Simulation summary

transition-state theory on HSE06-D3(BJ)//r²SCAN+rVV10 run on amorphous SiO2 with 4.1 OH/nm², tricarbonyl(trimethylenemethane)ruthenium adsorbed on a full inhibitor layer of 1,3-dimethylimidazol-2-ylidene (bound by IMe + H* → C5H9N2*; 0.7 per nm²), surface cell area 1.45 nm² (remark: not checked against measurements; one patch of a glass that a learned potential made; the slab has a lower form; with estimated vibrations) finished: Arrhenius activation energy for molecular desorption (250 °C) = 0.62 eV, log10(k_des/s⁻¹) for molecular desorption at 150 °C = 10.2, log10(k_des/s⁻¹) for molecular desorption at 250 °C = 11.6, log10(k_des/s⁻¹) for molecular desorption at 350 °C = 12.5
transition-state theory on optB88-vdW//r²SCAN+rVV10 run on a-Si3N4 with 4.3 NH2/nm² and 4.3 NH/nm², acetic acid adsorbed, surface cell area 1.16 nm² (remark: not checked against measurements; one patch of a glass that a learned potential made; the slab has a lower form) finished: Arrhenius activation energy for molecular desorption (250 °C) = 0.97 eV, log10(k_des/s⁻¹) for molecular desorption at 150 °C = 6.6, log10(k_des/s⁻¹) for molecular desorption at 250 °C = 8.9, log10(k_des/s⁻¹) for molecular desorption at 350 °C = 10.3, log10(k_des/s⁻¹) for molecular desorption at 450 °C = 11.4
transition-state theory on rev-vdW-DF2//r²SCAN+rVV10 run on pristine Mo(110), MoCl5 adsorbed on a full inhibitor layer of pyridine (bound by pyridine → C5H4N* + ½ H2; 4.6 per nm²), less one molecule per cell,, surface cell area 1.54 nm² (remark: not checked against measurements; the adsorbed precursor is ionized, so this holds only at about one per cell; with estimated vibrations) finished: Arrhenius activation energy for molecular desorption (400 °C) = 1.84 eV, log10(k_des/s⁻¹) for molecular desorption at 250 °C = -1.0, log10(k_des/s⁻¹) for molecular desorption at 400 °C = 3.0, log10(k_des/s⁻¹) for molecular desorption at 550 °C = 5.5
transition-state theory on ωB97M-V//r²SCAN+rVV10 run on amorphous Al2O3 with 7.2 OH/nm², Si2H6 adsorbed, surface cell area 1.11 nm² (remark: not checked against measurements; includes a surface proton's move; one patch of a glass that a learned potential made; the slab has a lower form) finished: Arrhenius activation energy for molecular desorption (250 °C) = 0.61 eV, log10(k_des/s⁻¹) for molecular desorption at 150 °C = 8.7, log10(k_des/s⁻¹) for molecular desorption at 250 °C = 10.1, log10(k_des/s⁻¹) for molecular desorption at 350 °C = 11.0, log10(k_des/s⁻¹) for molecular desorption at 450 °C = 11.7
transition-state theory on r²SCAN+rVV10 run on pristine W(110), phenylphosphonic acid adsorbed, surface cell area 1.13 nm² finished: Arrhenius activation energy for molecular desorption (250 °C) = 4.53 eV, log10 of the frequency factor for molecular desorption in s⁻¹ at 250 °C = 20.4, log10(k_des/s⁻¹) for molecular desorption at 150 °C = -33.6, log10(k_des/s⁻¹) for molecular desorption at 250 °C = -23.3, log10(k_des/s⁻¹) for molecular desorption at 350 °C = -16.3, log10(k_des/s⁻¹) for molecular desorption at 450 °C = -11.3
transition-state theory on r²SCAN+rVV10 run on pristine Ru(10-10), H2 adsorbed, surface cell area 0.92 nm² (remark: r2SCAN+rVV10's magnetism here may be an artefact; the adsorbed molecule has a nearly broken bond) finished: Arrhenius activation energy for molecular desorption (250 °C) = 0.69 eV, log10 of the frequency factor for molecular desorption in s⁻¹ at 250 °C = 14.5, log10(k_des/s⁻¹) for molecular desorption at 150 °C = 6.3, log10(k_des/s⁻¹) for molecular desorption at 250 °C = 7.9, log10(k_des/s⁻¹) for molecular desorption at 350 °C = 9.0, log10(k_des/s⁻¹) for molecular desorption at 450 °C = 9.7
transition-state theory on r²SCAN+rVV10 run on bare TiN(100), MoO2Cl2 adsorbed on a full inhibitor layer of ethanol (bound by EtOH → C2H5O* + ½ H2; 6.7 per nm²), less one molecule per cell,, 1.78 nm² cell (remark: not checked against measurements; with estimated vibrations) finished: Arrhenius activation energy for molecular desorption (400 °C) = 4.00 eV, log10 of the frequency factor for molecular desorption in s⁻¹ at 400 °C = 19.1, log10(k_des/s⁻¹) for molecular desorption at 250 °C = -19.5, log10(k_des/s⁻¹) for molecular desorption at 400 °C = -10.9, log10(k_des/s⁻¹) for molecular desorption at 550 °C = -5.4
transition-state theory on HSE06-D3(BJ)//r²SCAN+rVV10 run on amorphous TiO2 with 4.1 OH/nm², Mo(CO)6 adsorbed, surface cell area 1.46 nm² (remark: not checked against measurements; one patch of a glass that a learned potential made) finished: Arrhenius activation energy for molecular desorption (250 °C) = 0.82 eV, log10(k_des/s⁻¹) for molecular desorption at 150 °C = 7.1, log10(k_des/s⁻¹) for molecular desorption at 250 °C = 9.0, log10(k_des/s⁻¹) for molecular desorption at 350 °C = 10.2, log10(k_des/s⁻¹) for molecular desorption at 450 °C = 11.1
transition-state theory on optB88-vdW//r²SCAN+rVV10 run on amorphous Ta2O5 with 4.7 OH/nm², H2 adsorbed on a full inhibitor layer of acetic acid (bound by AcOH + OH* → C2H3O2* + H2O; 3.9 per nm²), surface cell area 1.27 nm² (remark: r2SCAN+rVV10 missed its lab check on layers' densities and losses; one patch of a glass that a learned potential made; the reference surface relaxed to a lower form; the slab has a lower form) finished: Arrhenius activation energy for molecular desorption (250 °C) = 0.03 eV, log10(k_des/s⁻¹) for molecular desorption at 150 °C = 12.5, log10(k_des/s⁻¹) for molecular desorption at 250 °C = 12.6, log10(k_des/s⁻¹) for molecular desorption at 350 °C = 12.6, log10(k_des/s⁻¹) for molecular desorption at 450 °C = 12.6
transition-state theory on rev-vdW-DF2//r²SCAN+rVV10 run on bare Cu(111), RuO4 adsorbed on a full inhibitor layer of 1,2,4-triazole (bound by triazole → C2H2N3* + ½ H2; 5.4 per nm²), less one molecule per cell,, 1.48 nm² cell (remark: not checked against measurements; the inhibitors move aside, over an unknown barrier; with estimated vibrations) finished: Arrhenius activation energy for molecular desorption (250 °C) = 2.27 eV, log10(k_des/s⁻¹) for molecular desorption at 150 °C = -10.0, log10(k_des/s⁻¹) for molecular desorption at 250 °C = -4.9, log10(k_des/s⁻¹) for molecular desorption at 350 °C = -1.4
transition-state theory on r²SCAN+rVV10 run on Cu2O(100) with 5.6 bridging OH per nm² (a model of copper's native oxide), H2O adsorbed on a full inhibitor layer of 3-hexyne (bound by hexyne + H* → C6H11*; 2.8 per nm²), 1.43 nm² cell (remark: this method missed its lab check on layers' densities and losses) finished: Arrhenius activation energy for molecular desorption (250 °C) = 0.48 eV, log10 of the frequency factor for molecular desorption in s⁻¹ at 250 °C = 16.0, log10(k_des/s⁻¹) for molecular desorption at 150 °C = 10.3, log10(k_des/s⁻¹) for molecular desorption at 250 °C = 11.4, log10(k_des/s⁻¹) for molecular desorption at 350 °C = 12.1, log10(k_des/s⁻¹) for molecular desorption at 450 °C = 12.6
transition-state theory on HSE06-D3(BJ)//r²SCAN+rVV10 run on amorphous HfO2 with 6.7 OH/nm², tricarbonyl(trimethylenemethane)ruthenium adsorbed on a full inhibitor layer of trimethoxy(propyl)silane (bound by Si(nPr)(OMe)3 + H* → SiC5H13O2* + CH4O; 2.5 per nm²), less one molecule per cell,, surface cell area 1.19 nm² (remark: not checked against measurements; one patch of a glass that a learned potential made; with estimated vibrations) finished: Arrhenius activation energy for molecular desorption (250 °C) = 0.64 eV, log10(k_des/s⁻¹) for molecular desorption at 150 °C = 9.9, log10(k_des/s⁻¹) for molecular desorption at 250 °C = 11.4, log10(k_des/s⁻¹) for molecular desorption at 350 °C = 12.4